Calculated properties

According to HSE06 on r²SCAN geometries, a Zn atom (bonded to 4 O; 3.56 Å from the defect) at an O vacancy holding two H (charge +2; as one H on metal and a hydroxyl; the missing O was bonded to 1 In, 1 Ga and 1 Zn; nearest metals Zn at 1.9 Å, In at 2.1 Å, Ga at 2.7 Å, Zn at 3.4 Å and Zn at 3.4 Å) in amorphous InGaZnO4 of low density (5.53 g/cm³) (remark: such values missed their lab check; a learned potential made the glass) has a ⁶⁷Zn C_Q of 28.8 MHz.